Computed values

| Crystal | Symmetry | Case | Method | Remark | Result |
|---|---|---|---|---|---|
| tetragonal CrGa$_{3}$Ti$_{4}$ | I4/mmm, tetragonal | (100) surface, d$_{slab}$ = 8.5 Å | r2SCAN meta-GGA | - | mean nearest-neighbour distance 2.600 Å; film thickness measured between the outermost atomic centers 6.894 Å; minimum nearest-neighbour distance 2.436 Å |
| 1T-PdSe$_{2}$ | - | nickel-on-palladium substitution, 1 out of 9 | GGA-PBEsol | doubtful: it includes the strain energy of another functional's geometry | substitution energy E$_{sub}$ 0.11 eV |
| monoclinic F$_{2}$FeO$_{2}$Sb | C2/c, monoclinic | selenium-on-oxygen substitution, 1 out of 12 | PBE0 | - | calculated widest band gap in the vicinity of the Fermi level 2.535 eV; calculated occupied-unoccupied gap 2.535 eV; net μ$_{spin}$ per cell 0.000 Bohr magnetons; largest atomic spin magnetic moment 4.226 Bohr magnetons |
| Sc3Pd2Cu | P4/mmm | (110) surface, 4.6 Å film | r2SCAN meta-GGA | - | mean nearest-neighbour distance 2.625 Å; film thickness measured between the outermost atomic centers 2.393 Å; minimum nearest-neighbour distance 2.592 Å |
| hexagonal CPbZr$_{2}$ | P6$_{3}$/mmc, hexagonal | (11$\bar{2}$0) surface, d$_{slab}$ = 8.4 Å | HSEsol | - | electronic density of states near the Fermi level (within about 0.2 eV) 0.396 states/eV per atom |
| triclinic In$_{4}$S$_{3}$Se | P1, triclinic | - | r²SCAN+D3(BJ) | - | CBM effective mass 0.30 m_0 |
| TiRu6Si5 | Cmmm | (010) surface, 6.2 Å film | PET-OMat-S (machine-learned potential) | - | surface energy 1.69 J/m² |
| TiW2NbSe8 | P-6m2 | Ta substituting for W, 1 in 8 | DFT-LDA | doubtful: the cells may differ in a second way, such as a distortion that only some of them made, so their differences needn't come from the stated change | electronic density of states near the Fermi level (within about 0.4 eV) 0.436 states/eV per atom |